* GaLiSSe (space group Pmn21), (100) facet, thickness t = 9.7 Å: DFT-PBEsol ionization energy 5.79 eV
* Bi2GeTe4 (space group R-3m), two-dimensional structure, number of layers: 1: hybrid DFT (HSE06) calculated smallest direct gap 1.439 eV; vs measured: bulk Bi2GeTe4 (R-3m): band gap = 0.23 eV
* Rb4HCl3 (space group P4/mmm), (110) surface, 9.7 Å film: PET-MAD-S 1.6 (machine-learned potential) surface energy 0.13 J/m2
* Co3Ni2Pt2 (space group I4/mmm): DFT (LDA) density of states within about 0.4 eV of the Fermi level 1.389 states/eV per atom, spin polarisation near the Fermi level -50.41 %, largest spin moment on one atom 1.735 μB